Simulation summary

A15 W(311) slab, 5.9 Å thick / HSE03 / DOS within ~0.2 eV of E<sub>F</sub> 0.721 states/eV per atom